## Pb₂IrO₄ (No. 139)
HSE06 results
D(E) averaged from about 0.2 eV below to about 0.2 eV above EF: 0.237 states/eV per atom